Simulation summary

Crystal  Space group  System  Method  Magnetic moment [μB per atom]
Mo₂PSe₂  R-3m  same cell size and shape as Mo₂PTe₂  PBE+D3(BJ)  0.11
Ba₂CuO₆Te  I4/mmm  -  PBE+D4  0.10